DFT results

Formula; Space group; Case; observed; Functional; Result
normal spinel magnesium thioindate; -; -; -; r2SCAN; "mean linear thermal expansion (1000 K) 9.7 ppm/K; mean linear thermal expansion (1300 K) 9.7 ppm/K"
Ta2O5; C2; electrons; -; r2SCAN + SOC; "highest power factor over relaxation time (300 K) 11 ×10¹⁰ W/(m K² s); highest power factor over relaxation time (600 K) 33 ×10¹⁰ W/(m K² s); highest power factor over relaxation time (900 K) 52 ×10¹⁰ W/(m K² s)"
terbium orthoniobate; C2/c, no. 15; at 600 K; -; r2SCAN; "lattice thermal conductivity within one 100 nm grain (a) 2.4 W/(m K); lattice thermal conductivity within one 100 nm grain (b) 2.0 W/(m K); lattice thermal conductivity within one 100 nm grain (c) 2.5 W/(m K)"
Li2CuAs; P63/mmc; -; -; HSE06 + SOC; "undoped conductivity over relaxation time (300 K) 40 ×10¹⁸ per Ω m s; undoped conductivity over relaxation time (600 K) 44 ×10¹⁸ per Ω m s; undoped conductivity over relaxation time (900 K) 50 ×10¹⁸ per Ω m s"
BaSbF5; Pbcm, no. 57; electrons in the conduction band; -; HSE06 + SOC; "Seebeck coefficient at 600 K (doping 1e+18 per cm³) -611 μV/K; Seebeck coefficient at 600 K (doping 1e+19 per cm³) -415 μV/K; Seebeck coefficient at 600 K (doping 1e+20 per cm³) -234 μV/K; Seebeck coefficient at 600 K (doping 1e+21 per cm³) -84 μV/K"
Ba2MgBiSb; Cmc21, no. 36; holes in the valence band; -; HSE06 + SOC; "highest power factor over relaxation time (300 K) 4.2 ×10¹⁰ W/(m K² s); highest power factor over relaxation time (600 K) 12 ×10¹⁰ W/(m K² s); highest power factor over relaxation time (900 K) 19 ×10¹⁰ W/(m K² s)"
RbEu(SO4)2; C2/c, no. 15; at 300 K; -; r2SCAN; "lattice thermal conductivity within one 100 nm grain (a) 0.53 W/(m K); lattice thermal conductivity within one 100 nm grain (b) 1.4 W/(m K); lattice thermal conductivity within one 100 nm grain (c) 1.2 W/(m K)"
BaSrMgTeO6; F-43m, no. 216; -; -; r2SCAN; "mean phonon frequency (Ba) 127 cm-1; mean phonon frequency (Sr) 110 cm-1; mean phonon frequency (Mg) 306 cm-1; mean phonon frequency (Te) 268 cm-1; mean phonon frequency (O) 413 cm-1"
scheelite-type lead(II) molybdate; -; -; Debye temperature 190 K (scheelite, from elastic constants); r2SCAN; "highest phonon frequency 895 cm-1; highest longitudinal phonon frequency at gamma 893 cm-1; mean phonon frequency 328 cm-1; Debye temperature of the mean phonon frequency 629 K; widest phonon gap 356 cm-1; zero point energy 61.0 meV/atom"
Ag2HgGeTeS3; Cm; -; -; r2SCAN+rVV10; energy of formation -0.22 eV/atom
SrAg2SiSe4; I222; -; -; r2SCAN+rVV10 and r2SCAN; "largest shear thickness coupling k2 0.1 %; largest clamped film e31f 0.10 C/m²; largest harvesting figure 0.08 GPa"
Zr3AlC; Cmcm, no. 63; -; -; r2SCAN; "resistivity rise at 300 K 0.39 % per K; resistivity at 77 K 5.1 μΩ cm; resistivity of 8nm wire along best of three axes at 300 K 27 μΩ cm; current weighted mean free path at 300 K 3.8 nm; Drude lifetime at 300 K 8.9 fs; electronic thermal conductivity by Wiedemann Franz at 300 K 19 W/(m K)"